DFT results

At the r2SCAN+rVV10 level, the band of the C-H stretch of CH bonded to two C and Ir (mixed with the antisymmetric C-H stretch of CH2 bonded to two C; 5 modes per cell) at the reacting site after the step O-H* + Ir(EtCp)(cod) → O-Ir(cod)* + EtCpH (cod = 1,5-cyclooctadiene) on low-cristobalite SiO₂(101) (single-silanol coverage: 4.9 nm⁻²) (1.6 nm² supercell) (remark: such values missed their lab check in r2SCAN+rVV10; the product may have lower forms) shows a harmonic vibrational frequency of the band's lowest mode of 3025 1/cm, a harmonic wave number of the uppermost mode in the band of 3085 1/cm, a band position in the harmonic approximation with the electric vector perpendicular to the surface of 3072 1/cm and a harmonic wavenumber for an electric field parallel to the surface of 3056 1/cm.